Simulation summary

1. monoclinic Ni2Ir2Cu in #12: r2SCAN+rVV10 (remark: the magnetic order is undecided) net magnetic moment 0.34 μB/atom
2. monoclinic Sr4Ta3VO12 in #12: r2SCAN formation energy -3.20 eV/atom